Computed values

N12 gives a neutral strontium vacancy defect (VSr) in BaSrSiO4 (P21/m) (28-atom cell) a net spin moment of the cell of 2 μB and a largest spin moment on one atom of 0.523 μB.
DFT-r2SCAN predicts that a neutral gallium antisite on the magnesium site (GaMg) in Mg2Ga5 (I4/mmm) (28-atom cell) has a mean outward shift of the defect site's first shell of neighbours of -0.016 Å and a largest shift of a host atom of 0.056 Å.
DFT-HSE06 gives a neutral iron antisite on the zirconium site (FeZr) (14-fold site) in Zr6FeGa2 (P-62m) (27-atom cell) a density of states within about 0.4 eV of the Fermi level of 0.693 states/eV per atom, a spin polarisation near the Fermi level of 3.95 %, a net spin moment of the cell of 2.961 μB and a largest spin moment on one atom of 3.311 μB.
DFT (LDA) predicts that a neutral cobalt antisite on the hafnium site (CoHf) in HfMnIr2Co2Al2 (P-4m2) (32-atom cell, from the pure elements) (remark: doubtful: it includes the strain energy of another functional's geometry) has a formation energy of 3.33 eV.